Simulation summary

Compound	Space group	Case	Functional	Substitution energy [eV]
Ti4IrAu	P4/mmm	Pt substituting for Ir, 1 in 4	PBEsol	0.1